{"compound": "WMoS2Te2", "system": "two-dimensional (2D) nanosheet", "method": "HSE06@PBE", "computed band gap [eV]": 1.60}
{"compound": "Sn3SeTe2 (010)", "space_group": "C2/m, no. 12", "system": "13.1 Å thick film", "method": "HSE06", "ionization potential [eV]": 4.70}
{"compound": "ZrTi4N5", "space_group": "I4/m", "method": "PET-OMAD-S (machine-learned potential)", "remark": "without LO-TO splitting", "highest zone-center phonon [cm-1]": 628}
{"compound": "InGaPAs", "space_group": "I212121, no. 24", "method": "SevenNet-0 (machine-learned potential)", "bulk modulus [GPa]": 59}
{"compound": "LaYZr2O7", "space_group": "Imma, no. 74", "method": "r2SCAN", "electron effective mass [m_e]": 0.82}
{"compound": "WSiC2", "space_group": "R3m, no. 160", "system": "In_{Si} center, 1/7 substitution", "method": "PBEsol", "density of states within about 0.4 eV of the Fermi level [states/eV per atom]": 0.398}
{"compound": "MgCdZn3S5", "space_group": "R3m, no. 160", "method": "PBEsol", "remark": "without LO-TO splitting", "highest zone-center phonon [cm-1]": 390}
{"compound": "2H-SnS2", "space_group": "P-3m1", "system": "sheet, 2 layers", "method": "HSE06@PBE", "computed smallest direct gap [eV]": 2.557, "experimental value": "bulk SnS2 (CdI2 type, P-3m1): smallest direct gap 2.88 eV (single crystal, forbidden direct transitions, optical absorption)"}
{"compound": "CoAgAl2", "space_group": "P4/mmm", "system": "Zn substituting for Al, 1 in 16", "method": "PBEsol", "substitution energy [eV]": 0.49}
{"compound": "Zn2BVAs4 (100)", "space_group": "I-4, no. 82", "system": "5.3 Å thick film", "method": "PW91", "ionization potential [eV]": 4.76}
{"compound": "ScIn3Te4", "system": "film with its surfaces parallel to the (100) planes, ≈8 Å thick, Te → S substitution at the outermost Te sites", "method": "LDA", "ionization potential [eV]": 5.88}
{"compound": "zircon-type YAsO4", "space_group": "I41/amd", "method": "PBE", "lattice constant a [Å]": 7.150, "lattice constant c [Å]": 6.360, "density [g/cm³]": 4.654, "mean distance to the nearest neighbour [Å]": 1.820, "mean distance from As to its 4 nearest neighbours [Å]": 1.720, "experimental value": "a = 7.039, c = 6.272 Å (chernovite, single crystal), density 4.866 g/cm³ (chernovite, single crystal, calculated from X-ray cell)"}